First-principles data

According to DFT-PBEsol, MoIr3 (space group Pm-3m, No. 221) has a lowest optical phonon at the zone centre (negative if imaginary) of 117.9 cm⁻¹.
According to PBE+U, LiNiMnO4 (space group Imma) has an energy of formation of -1.7 eV/atom.